According to HSE06 (relaxed in HSE06), an O vacancy holding one H in amorphous In-Y oxide (In:Y = 5:1) (remark: a learned potential made the glass; not checked against measurements) has a standard deviation over sites of the reaction energy per H of filling the vacancy from H2 gas (charge +2 when empty and +1 when filled, Fermi level at the conduction band minimum) of 0.25 eV.